Compound; Space group; Case; Theory; Remark; Result
the reaction Rh(EtCp)(chd)* → Rh(cyclo[C(CHCH3)CHCHCHCH])(chd)* + H* on Rh(111); -; chd: 1,3-cyclohexadiene; harmonic transition-state theory on r2SCAN+rVV10//rev-vdW-DF2; "the same calculation in rev-vdW-DF2 missed its lab check on barriers; the slab's lower magnetic state isn't used"; "log10(kf/s⁻¹) at 200 °C 10.8; log10(kf/s⁻¹) at 300 °C 11.2; log10(kf/s⁻¹) at 400 °C 11.5; log10 of the site-normalized backward rate constant in s⁻¹ at unit coverages, 300 °C -9.6; reactive sticking coefficient at 300 °C (log10) 0.0"
gas-phase dissociation nBuSH → CH3CH2CH2CH2S + H; -; parent molecule: 1-butanethiol; B2GP-PLYP-D3(BJ)//ωB97X-D3(BJ); not checked against measurements; bond dissociation energy at 0 K 3.56 eV
TaC; Fm-3m; vacancy-mediated Ti diffusion, on the Ta sublattice, in a pair with one Ta vacancy; RPBE on r2SCAN geometries; the same calculation in r2SCAN missed its lab check; Ea for diffusion at constant cv 5.31 eV
diamond-cubic Ge; Fd-3m; vacancy of Ge, net spin 1 μB at charge -3 and 0 μB at charge -4; r²SCAN; "one charge would lose its carrier to a band; depends on the cell's size; this method missed its lab check"; "ε(3-/4-) − Ev 0.62 eV; Ec − ε(3-/4-) -0.17 eV"
benzene adsorbed on amorphous SiO2 with 2.1 OSiMe3 and 2.1 OH per nm²; -; not dissociated, surface concentration 0.69E14 cm-2; ωB97M-V//r2SCAN+rVV10; "not checked against measurements; one small patch, and a learned potential made the glass; the surface is metastable, as it has a lower form"; E_ads (negative for stable adsorption) -0.49 eV
decomposition of surface-bound RuO4 to surface-bound RuO3 and oxygen adatom on Ru(10-11); -; -; harmonic transition-state theory on RPBE//rev-vdW-DF2; it probably has a faster way to split; "log10(kf/s⁻¹) at 200 °C 11.9; log10(kf/s⁻¹) at 300 °C 12.0; log10(kf/s⁻¹) at 400 °C 12.1; log10 of the site-normalized backward rate constant in s⁻¹ at unit coverages, 300 °C 9.3; reactive sticking coefficient at 300 °C (log10) 0.0"
InGaZnO4; P2/m; In-site W, ordered-cation cell, In site, coordination number 6 (O), d_avg = 2.19 Å, M = 0 μB (q = +3), M = 1 μB (q = +2); r²SCAN; "from an extrapolated curve; such values missed their lab check"; "reorganisation energy λ for q = +2, starting at the q = +3 equilibrium geometry 0.92 eV; Huang–Rhys factor on the q = +2 potential energy surface, starting from the q = +3 structure 45"
diamond cubic Si; -; Ga–Fe complex (Ga_Si–Fe_i), charge 0, spin 3/2, about C3v symmetry, nucleus: Si with 4 Si at 2.34 to 2.39 Å and 1 Fe at 2.45 Å, 2.45 Å from the atom with the most spin, mean of 3 alike; HSE; the isotropic part lacks core polarization; "²⁹Si principal hyperfine coupling constant (smallest in magnitude) -0.21 MHz; intermediate-magnitude principal value of the ²⁹Si hyperfine tensor -3.00 MHz; largest-magnitude principal component of A(²⁹Si) -3.36 MHz"
hydroxylated monoclinic HfO2 (-111) facet with 2.3 terminal OH and 2.3 μ-OH groups per nm²; -; "surface O atom (bonded to 3 Hf, and to Si of the adsorbate; 1.0 Å below the adsorbate-free surface's top heavy atom) beside the adsorbed product of the step O-H* + Si(nPr)Cl3 → O-Si(nPr)Cl2* + HCl, adsorption density 0.76 nm⁻²"; r2SCAN on r2SCAN+rVV10 geometries; the product may have lower forms; "atoms-in-molecules (AIM) charge on O in the ground state -1.49 e; final-state Bader charge of O, including the core-hole charge -0.91 e"
alpha-Al2O3; -; interstitial N, charge +2, spin 1/2, about C1 symmetry, nucleus: Al with 6 O at 1.79 to 2.13 Å, 2.91 Å from the atom with the most spin; PBEsol on HSE06 geometries; a lower, rearranged state exists; "e²qQ/h of ²⁷Al 7.23 MHz; ∫(ρ↑ − ρ↓) dV over the atom's Voronoi cell 0.007 electrons"
an isolated pair of neutral Ga and Xe atoms; -; lowest electronic state found; scalar-relativistic r2SCAN; -; "highest occupied molecular orbital energy at a separation of 2.2 Å -2.75 eV; highest occupied molecular orbital energy at a separation of 2.4 Å -2.80 eV; highest occupied molecular orbital energy at a separation of 2.6 Å -2.86 eV; highest occupied molecular orbital energy at a separation of 2.8 Å -2.92 eV; highest occupied molecular orbital energy at a separation of 3 Å -2.98 eV; highest occupied molecular orbital energy at a separation of 3.25 Å -3.04 eV"
NiSi; Pnma; MnP-type, b < a < c, uniaxial strain perpendicular to (100), transverse lattice vectors fixed; r²SCAN; -; ρv² of the slowest elastic wave at 18% elongation 10.3 GPa
reaction Al3Sc(s) + AlH3(N(CH3)3)(g) → Al4C3(s) + ScN(s) + 6 H2(g); -; -; r2SCAN+rVV10//rev-vdW-DF2; this method missed its lab check, putting depositions too far uphill; "ΔEel for the reaction -2.58 eV; Gibbs reaction energy at 200 °C, all gases at 1 bar each -6.18 eV; Gibbs reaction energy at 300 °C, all gases at 1 bar each -6.71 eV; Gibbs reaction energy at 400 °C, all gases at 1 bar each -7.25 eV"
amorphous 5:1:3 indium-gallium-zinc oxide; -; O atom (bonded to 2 In and 1 Ga at 1.83 to 2.12 Å), defect-free, melt-quenched sample 2; LAK on r2SCAN geometries; "such values missed their lab check; a learned potential made the glass"; C_Q(¹⁷O) 4.29 MHz
surface reaction between Al(CH3)3* and MoO2Cl2* giving Al(CH3)3Cl* and MoO2Cl* on molybdenum (111); -; -; r2SCAN+rVV10//rev-vdW-DF2; "the same calculation in rev-vdW-DF2 missed its lab check; only an estimate, as no saddle converged"; ETS − EIS, with the reactants adsorbed separately as the initial state 2.18 eV
Ti(OiPr)4 adsorbed on bare Co(0001); -; coverage 0.68 per nm², intact; r2SCAN+rVV10; -; "surface distortion energy 0.31 eV; deformation energy of the adsorbate 0.32 eV; interaction energy (E_int) of the distorted fragments, adsorbate and surface -3.01 eV; non-local van der Waals contribution to the adsorption energy -1.26 eV"
ceria (CeO2); Fm-3m; Ce-site Mg, dopant-favourable growth limit, (Δμ_Mg, Δμ_Ce) = (-4.85, -8.97) eV with respect to the elements; r2SCAN with HSE06 band edges; not checked against measurements; "energy of formation for net charge +3 with the electron chemical potential at the VBM 1.45 eV; energy of formation for net charge +1 with the electron chemical potential at the VBM 2.41 eV; energy of formation for net charge 0 with the electron chemical potential at the VBM 3.60 eV; energy of formation for net charge -1 with the electron chemical potential at the VBM 5.64 eV; energy of formation for net charge -2 with the electron chemical potential at the VBM 6.52 eV; energy of defect formation with the Fermi level at the gap centre 2.89 eV"
monoclinic (P21/c) ZrO2 with N on 3.12% of the anion sites and compensating vacancies on 1.56% of the O sites; -; clamped to the polar phase's (111) plane at +2% biaxial strain, in its own lowest orientation, Zr32O61N2 cell; GGA-PBEsol; not checked against measurements; "shortest pseudocubic lattice parameter 4.968 Å; intermediate pseudocubic lattice parameter 5.131 Å; longest pseudocubic axis 5.331 Å"
HfO2/nitrided SiO2/Si(001); -; "O atom (bonded to 2 Si at 1.61 to 1.64 Å with an angle of 129°; 3.1 Å into the amorphous SiO2 from the Si/SiO2 interface at the channel's lower face) in a stack"; HSE06 ΔSCF; "atoms' shifts narrowly missed their lab check; one small model of the interface"; O 1s binding energy shift with respect to the average peak position within the amorphous SiO2 on the upper surface of the channel 0.16 eV
Sn_Rh in RhAl(110) (Al/Rh-terminated, site depth 4.3 Å); -; -; rev-vdW-DF2; -; "height of the tin atom over the uppermost atoms of the pristine surface -4.20 Å; Sn offset from the lattice site 0.13 Å; nearest Sn–Al separation 2.72 Å; nearest Sn–Rh separation 2.84 Å; net Bader charge of Sn -0.46 e; maximum displacement of the host atoms 0.27 Å"
the gas-phase ligand exchange GeCl4 + Si2H6 → GeHCl3 + SiH3SiH2Cl; -; -; ωB97X-D3(BJ); -; "interatomic distance R(Si-Cl) of the newly created bond in the second product 2.06 Å; Mayer bond order of the second product's new silicon–chlorine bond 1.11; q_Hirshfeld(Si) at the reaction site in the second product 0.25 e"
gas-phase dissociative ionization e⁻ + V(OMe) → V⁺ + OCH3 + 2 e⁻; -; -; B2GP-PLYP-D3(BJ)//ωB97X-D3(BJ); not checked against measurements; thermodynamic threshold (T = 0 K) 10.42 eV
rutile GeO2; -; Ge-site Hf, charge 0, atom: O with 2 Ge at 1.86 to 1.87 Å and 1 Hf at 2.03 Å, 2.0 Å from the defect; HSE06 ΔSCF on r2SCAN geometries; such values missed their lab check; O 1s BE shift vs. pristine crystal -0.29 eV
Al(CH3)2Cl/NiAl(110) with mixed Al/Ni termination; -; -; detailed balance with unit sticking on r2SCAN+rVV10//rev-vdW-DF2; the same calculation in rev-vdW-DF2 missed its lab check on binding energies; "desorption rate constant at 200 °C, log10(k/s⁻¹) 4.4; desorption rate constant at 300 °C, log10(k/s⁻¹) 6.6; desorption rate constant at 400 °C, log10(k/s⁻¹) 8.1"